DFT results

Crystal; Space group; Case; Functional; WF [eV]
orthorhombic Fe₂Pt₃Al(010) surface; Cmmm; film thickness 5.8 Å; HISS; 4.75
hexagonal Sr₂Mg₆Zn₃(10-10) surface; P-62m; film thickness 22.1 Å; WC; 2.25